Calculated properties

crystal  symmetry  case  theory  remark  result  experiment
Sn2NiMn5N2  I4/mmm  -  r2SCAN  -  DOS within ~0.4 eV of EF 0.549 states/eV per atom; spin polarisation of the electronic states near the Fermi level -36.40 %; frequency of the highest optical mode at Γ in the computed cell 511.4 cm^-1; highest spin moment of any atom 3.322 μ_B  -
γ-Si3N4  -  -  AM05  -  lowest Γ-point phonon frequency excluding acoustic modes (imaginary reported as negative) 311.4 cm^-1  -
chalcopyrite CdSiP2  -  +3.6% strain along the [110] axis, no transverse cell relaxation  PBEsol  doubtful  mean clamped-ion dielectric constant 11.27; directionally averaged long-wavelength refractive index 3.357  unstrained CdSiP2 (I-42d): refractive index 3.414 (at 632.8 nm, in the basal plane, 300 K)
Fe3Mn2  Fmmm  -  mBEEF  doubtful: it includes the strain energy of another functional's geometry  heat of formation 0.2 eV per atom  -
ZnCdMg2Se4  P-42m  -  r2SCAN+D3(BJ)-ATM  -  ε(0) 8  -
Pd2Pt  Cmcm  -3% axial strain in the [001] direction  r2SCAN  -  DOS within ~0.2 eV of EF 1.766 states/eV per atom; E(ε) − E(0) 2.526 meV atom⁻¹; uniaxial stress (+ tensile, − compressive) -1.829 GPa  -
GaAl3N4  Amm2  +2% uniaxial strain along [100]  r2SCAN  -  E(ε) − E(0) 4.068 meV atom⁻¹; uniaxial stress (+ tensile, − compressive) 6.190 GPa  -
B2CS  I-42d  -  SevenNet-l3i5 (machine-learned potential)  -  VRH shear modulus G 136.4 GPa; VRH Young's modulus 332.6 GPa; elastic stiffness coefficient c11 327.7 GPa; elastic stiffness coefficient c12 135.8 GPa; elastic stiffness coefficient c13 130.9 GPa; elastic stiffness coefficient c33 328.2 GPa  -